Computed values

GeSiO4 [P21/c], (010) surface, 8.7 Å film
functional: revPBE+D3
electron affinity: 5.36 eV

(112̄0) rhombohedral ordered Ga₀.₂Al₀.₈P surface [R3m, no. 160], 7.7 Å thin film
functional: PBEsol+D3
electron affinity: 4.29 eV

tungsten disulfide, neutral missing sulfur atom (V_{S}) in a sheet, +1.2% in-plane biaxial strain, 36-atom supercell
functional: DFT (r2SCAN)
electron affinity: 4.45 eV

(112̄0) trigonal Al₃As₂Sb surface [P3m1, no. 156], 8.3 Å thin film
functional: DFT (PBE)
electron affinity: 4.08 eV